Simulation summary

crystal, case, theory, remark, Bader charge of the reacting Hf at the TS [e], Bader charge of the reacting F at the TS [e], Bader charge of the reacting S at the TS [e], Bader charge of the reacting Cl at the TS [e]
fluorinated m-HfO2(-111) with 18.3 F/nm², "ligand transfer F* + SOCl2 → Cl* + SOFCl, which hands Cl to a top Hf atom (originally bonded to 5 F and 3 O), 1.31 nm² surface cell", r2SCAN+rVV10, "other bonds change too; the starting site has a lower form; the surface is metastable, as it has a lower form", 2.73, -0.68, 1.98, -0.59